Computed values

formula; symmetry; system; theory; remark; result; lab value
Ce3P4O16; P3221; -; DFT-r2SCAN; -; formation energy -2.90 eV per atom; -
HfTi2C2Bi; P63/mmc; -; DFT-r2SCAN; -; "shear modulus of elasticity 83 GPa; E-modulus 209 GPa"; -
GaAuCo4Fe6; P4/mmm; (0 0 1) surface, slab: large; DFT-r2SCAN; -; "hydrogen adsorption energy calculated with the r²SCAN functional -0.28 eV; nitrogen adsorption energy calculated with the r²SCAN functional -0.81 eV; difference in adsorption energies (H minus N) at the r²SCAN level 0.53 eV"; -
β-elemental tantalum; P42/mnm; -; DFT-r2SCAN; -; "mass per unit volume 16.30 g/cm³; E_hull (compound itself excluded from the hull) -10 meV per atom; cohesive energy (E_coh) 7.97 eV per atom; density of states at the Fermi energy 0.69 per eV per atom"; "density 16.326 g/cm³ (β); Ta (Im-3m): cohesive energy 186.8 kcal/mol (298 K)"
ordered Hg0.4Cd0.6S; I-4m2; -; r2SCAN+rVV10; -; "mass per unit volume 5.91 g/cm³; cohesive energy (E_coh) 2.63 eV per atom"; -
AlReO4; P21/c; -; DFT-r2SCAN; -; bulk modulus K 271 GPa; -
Ni3CaB2; P6/mmm; -; DFT-PBEsol; -; formation energy -0.38 eV per atom; -
MoTaAlO6; P21/c; -; r2SCAN+rVV10; -; calculated energy band gap 0.56 eV; -
Rh (elemental rhodium); Cm; -; r2SCAN, for its lowest face; -; "specific surface energy 1.12 J/m²; Φ 4.80 eV"; Rh (Fm-3m): work function 4.98 eV (thermionic emission)
BaSr4Ni; C2/c; -; DFT-r2SCAN; -; atomic volume 48.1 Å3/atom; -
Ac2NiSi; Amm2; -; DFT-r2SCAN; -; "mass per unit volume 8.33 g/cm³; E_hull (compound itself excluded from the hull) 78 meV per atom; cohesive energy (E_coh) 4.55 eV per atom; density of states at the Fermi energy 0.61 per eV per atom"; -
Ni (nickel); P4132; -; DFT-r2SCAN; -; "mass per unit volume 9.06 g/cm³; E_hull (compound itself excluded from the hull) 112 meV per atom; cohesive energy (E_coh) 4.54 eV per atom; density of states at the Fermi energy 1.74 per eV per atom"; "Ni (Fm-3m): cohesive energy 102.8 kcal/mol (298 K); Ni (fcc, Fm-3m): density 8.8 g/cm³ (298 K)"
cassiterite (tin(IV) oxide); -; -; an optimally tuned hybrid (PBE-based); -; "optimally tuned short-range exact-exchange fraction 25.4 %; Wannier spread Ω of the orbital used for tuning 0.87 Å²"; -
AlSi4C4N; Cmc21; Cu_i center; the study of a defect (r2SCAN, against HSE06's band edges, with one trapped carrier's self-interaction removed); -; "defect formation enthalpy at mid-gap E_F under the growth conditions most favourable to the defect 5.20 eV; formation energy of interstitial Cu at mid-gap, referenced to elemental Cu 5.20 eV"; -
ordered Hf0.5Zr1.5Pd; P4mm; (0 0 1) surface, slab: large; DFT-r2SCAN; -; hydrogen adsorption energy calculated with the r²SCAN functional -0.25 eV; -
Sr3AlZrTaO9; P3m1; -; DFT-r2SCAN; -; "shear modulus of elasticity 104 GPa; E-modulus 260 GPa"; -
Zr3O4; I-4m2; -; DFT-r2SCAN; -; "mass per unit volume 6.54 g/cm³; cohesive energy (E_coh) 7.04 eV per atom; density of states at the Fermi energy 0.482 per eV per atom"; -
SnSe2 (stannic selenide); Pnma; -; r2SCAN+rVV10; -; net magnetization 0.00 μB per atom; -
ReGa23B8N32; P1; -; DFT-HSE06; -; atomic volume 10.4 Å3/atom; -
TaOI3 (tantalum oxide triiodide); C2/m; (2 0 -1) surface; r2SCAN+rVV10; -; E_surf 0.13 J/m²; -
MgBi2S4; C2/m; -; DFT-HSE06; -; calculated energy band gap 2.41 eV; -
WInO3; Pm-3m; -; DFT-r2SCAN; -; "shear modulus of elasticity 103 GPa; E-modulus 267 GPa"; -
GaMg2LiTe4; Pmn21; -; r2SCAN+rVV10; -; atomic volume 31.6 Å3/atom; -
HfTaMoO6; P-31c; -; r2SCAN+U+rVV10; -; calculated minimum direct band gap 2.75 eV; -
AlCd2Pt5Si7; Cmm2; He_i center; DFT-r2SCAN; -; "E_bind (single He interstitial) -1.04 eV; relaxation volume of one He interstitial 3.3 Å3; net spin moment change of the simulation cell after inserting one helium atom 0.00 μ_B"; -
Nd8O9Se3; P21/m; -; DFT-r2SCAN; -; bulk modulus K 75 GPa; -
Pt2RhNi3; P4/mmm; -; DFT-r2SCAN; -; bulk modulus K 234 GPa; -
TcReO6; Fm-3m; -; DFT-r2SCAN; -; "shear modulus of elasticity 133 GPa; E-modulus 339 GPa"; -
Hf3Ti5V; P-62m; (10-10) surface; PET-MAD, on structures that it relaxed and DFT didn't; on (10−10), C next to Hf and Ti, H to Ti; "dissociative adsorption barrier of gas-phase CH4 (MLIP, on MLIP-relaxed structures) 0.00 eV; energy of the CH4 dissociation transition state, optimised and evaluated with a machine-learned interatomic potential 0.00 eV"; -
W2Fe2GaSb; I-42d; (101) surface, no spin; r2SCAN+rVV10; -; E_surf 2.90 J/m²; -
Al2BeMgSi2N6; P21; -; DFT-r2SCAN; -; "mass per unit volume 3.15 g/cm³; cohesive energy (E_coh) 5.64 eV per atom"; -
SrBON; P21/c; -; DFT-r2SCAN; -; net magnetization 0.00 μB per atom; -